| crystal | symmetry | case | functional | result |
|---|---|---|---|---|
| Hf3ZrSe8 | P-3m1 | at 4 GPa | r2SCAN+rVV10 | volume 23.1 Å³/atom |
| Hg2 S3 Se3 Zn4 | P3m1, trigonal | ε_[0001] = +1%, uniaxial | r2SCAN | lowest optical phonon at the zone centre (negative if imaginary) 21.24 cm⁻¹ |
| Cd1 Hg1 S4 Zn2 | P-42m, tetragonal | applied [110]–[001] shear of +3.6% | HSE06 | calculated band gap 1.96 eV |
| Cu2MoBr6 | R-3 | +1.2% biaxial strain in the (0001) plane | HSE06+D3(BJ) | largest spin moment on one atom 1.674 μB; energy relative to the unstrained cell 1.602 meV/atom; mean in-plane stress, positive in tension 0.843 GPa |